Computed values

## SiO$_2$(101) (α-cristobalite, 4.9 OCH$_3$ nm⁻²), C atom (in CO; bonded to O, and to O and C of the surface) of reacted CO (turned into C2H3O (with CH3 from the slab, on O)), θ = 0.61 nm⁻²
r2SCAN ΔSCF on r2SCAN+rVV10 geometries results
remark: not checked against measurements; other products may be lower; less sure, as electrons probably drifted into a level that the hole pulls down
E$_B$(C 1s) − E$_B$(C 1s, C bonded to O in CO gas): -2.57 eV
final-state effect on the C 1s core-electron binding energy shift from C bonded to O in gaseous CO: -2.91 eV